Formula  Space group  Case  Theory  Result
W2GaC  R3m  (0001)-plane biaxial strain: +1.2%  rSCAN  density of states N(E) averaged over approximately EF ± 0.2 eV 0.564 states/eV per atom; average Fermi velocity 5.062 10⁵ m/s
PdCd2Au  Fmmm  -  AM05  density of states N(E) averaged over approximately EF ± 0.4 eV 0.346 states/eV per atom